At the SevenNet-l3i5 (machine-learned potential) level, L10 FePd (P4/mmm) shows a volume per atom of 13.9 Å³ per atom.
At the GGA-PBE level, Ru2CaBaO6 (#121) (lattice parameters set to SrCaRu2O6 values) shows a magnetic moment per atom of 0.37 μ_B/atom.
According to PET-OMat-S (machine-learned potential), HfSn5O6 (P-6) has a lowest q = 0 optical phonon frequency ν_opt (minus sign if imaginary) of -56.11 cm^-1.
At the rev-vdW-DF2 level, ordered Sn0.5Ge0.5Se (#31) (Pm configuration, 100% heteroatomic pairs) shows a volume per atom of 25.3 Å³ per atom.